1. gaseous Te(NH2)(NHtBu), name: amido(tert-butylamido)tellurium: ωB97M-V//ωB97X-D3(BJ) Te 5p share of the orbital emptied by vertical ionization 93 %, root-mean-square radius of the orbital emptied by vertical ionization 1.7 Å
2. gaseous TeH(hmds), name: (bis(trimethylsilyl)amido)hydridotellurium: ωB97M-V//ωB97X-D3(BJ) Te 5p share of the orbital emptied by vertical ionization 92 %, root-mean-square radius of the orbital emptied by vertical ionization 1.8 Å